Crystal	Space group	Case	Method	Remark	Result
NH2/NH-terminated a-Si3N4 (4.3 NH2 nm⁻², 4.3 NH nm⁻²)	-	etch step (*N)2Si(OH)2 + H2O(g) + H2O(g) → (*N)Si(OH)3 + *NH + H2O(g) (H2O breaking the Si-N back bond, with a second H2O as the proton's relay; once the site has reacted with 1 H2O), Si site, starting coordination 2 O (1.63, 1.66 Å) + 2 N (1.75, 1.79 Å), rupture of the 1.75 Å bond, lateral cell area 1.16 nm²	HSE06-D3(BJ)//r²SCAN+rVV10	one patch of a glass that a learned potential made; one site of one small amorphous model; the surface is metastable, as it has a lower form	computed pre-reaction bandgap of the thin slab with surface states 4.63 eV; E_HOMO − E_vac of the slab before reaction -5.60 eV; lowest unoccupied level of the slab relative to the vacuum level before reaction -0.97 eV
Ir	Fm-3m	randomly placed As atoms on Ir sites, 12.0 per 100 lattice sites	r²SCAN on PBEsol geometries	-	DOS at EF 0.88 states/(eV atom)
cyclo[CH2CH2CHCHCH2CHCHCH](ads) → cyclo[CH2CHCHCH2CHCHCHCH](ads) + H(ads) over Al/Cu-terminated θ-CuAl2(101)	-	-	harmonic transition-state theory on optB88-vdW//rev-vdW-DF2	the same calculation in rev-vdW-DF2 missed its lab check on barriers	log10 of the forward rate coefficient in s⁻¹ at 200 °C 3.0; log10 of the forward rate coefficient in s⁻¹ at 300 °C 4.8; log10 of the forward rate coefficient in s⁻¹ at 400 °C 6.1
aluminum nitride	P63mc	ordered alloy with boron at a site fraction x = 1/8 on the aluminum sublattice, WZ structure, P3m1 Al7BN8 cell, charge state q = 0, tension ∥ [0001], other σij = 0	DFT-r2SCAN	the structure may change to another form before the highest stress	longest B-N distance at maximum stress among pairs that are neighbours in the undeformed lattice 3.23 angstrom; longest Al-N distance at maximum stress among pairs that are neighbours in the undeformed lattice 2.27 angstrom
amorphous mixed oxide of indium, gallium and zinc in the atomic proportions 1:2:1	-	Ga atom (bonded to 4 O; 2.29 Å from the defect) at interstitial H (charge +1; as a hydroxyl; nearest metals Ga at 2.3 Å, In at 2.6 Å, Ga at 2.8 Å, Ga at 2.8 Å and Ga at 2.9 Å)	DFT-r2SCAN	such values missed their lab check; a learned potential made the glass	⁷¹Ga C_Q -20.2 MHz; asymmetry parameter η of the electric field gradient tensor 0.84
P6₃mc phase of AlN with 1.39% of its nitrogen atoms replaced by tellurium (6.7×10²⁰ cm⁻³)	-	periodic neutral doping, host r2SCAN lattice, single mirror plane at the site, without spin-orbit coupling	LAK on r²SCAN geometries	not checked against measurements	computed mean energy of the majority-spin Te p level in the gap relative to the VBM 0.69 eV; computed onset of the majority-spin Te p-derived gap state above the VBM 0.47 eV; computed E_top of the majority-spin Te p gap level − E_VBM 0.90 eV; occupancy f of the majority-spin gap level with Te p character 100 %; fraction of the majority-spin Te p in-gap state localized on Te 39 %
F_O defect in a-In-Ga-Zn-O with a cation ratio of In:Ga:Zn = 1:1:4	-	-	DD-PBE0	a learned potential made the glass; not checked against measurements; a lower hop is often missed; one hop doesn't show how mobile it is	site-to-site standard deviation of the lowest single-hop migration barrier of F in charge state +1 0.66 eV
O-deficient, Ba-doped monoclinic Hf0.75Zr0.25O2 (P21/c), 6.25% of cation sites holding Ba and 3.12% of O sites empty for charge neutrality	-	fully relaxed, single Hf23Zr7Ba2O62 SQS	DFT-r2SCAN	not checked against measurements	one third of the trace of the optical dielectric tensor 4.59